DFT results

Q: What does rev-vdW-DF2 give for the reaction Pt(CH2CHCH2)2* → Pt(CH2CHCH2)* + CH2CHCH2* on Si-terminated PtSi(011) (axes b < a < c) precovered with 15.8 Si per nm² (1.58 nm² cell) (remark: the barrier may be far too high, as the path may not begin at the reactant's lowest pose; the surface itself rearranges; the search may have missed a lower arrangement of the layer)?
A: The Pt-C distance in the transition state (breaking bond) is 2.46 Å, the magnitude of the transition state's imaginary frequency (rigid slab) is 20 cm-1, the net Bader charge on the adsorbate in the transition state is -1.97 e and the zero-point correction to the forward barrier is -0.01 eV.

Q: What does rev-vdW-DF2 give for the reaction Pt(CH3)3(Cp)* + H* → Pt(CH3)2(Cp)* + CH4* on Pt(111)?
A: The Pt-C distance in the transition state (breaking bond) is 2.24 Å, the C-H distance in the transition state (forming bond) is 1.65 Å, the magnitude of the transition state's imaginary frequency (rigid slab) is 679 cm-1, the net Bader charge on the adsorbate in the transition state is 0.38 e and the zero-point correction to the forward barrier is 0.04 eV.